Formula  System  Functional  Remark  Isotropic hyperfine coupling constant of ¹⁷⁷Hf [MHz]  ¹⁷⁷Hf anisotropic hyperfine parameter b (A∥ = a + 2b) [MHz]
baddeleyite-type hafnium oxide  tantalum-nitrogen pair (Ta_Hf–N_i), charge -3, spin 1/2, about C1 symmetry, nucleus: Hf with 7 O at 2.06 to 2.20 Å, 3.38 Å from the atom with the most spin  r2SCAN on HSE06 geometries  hardly checked against measurements for such a metal; the isotropic part lacks core polarization  8.39  0.50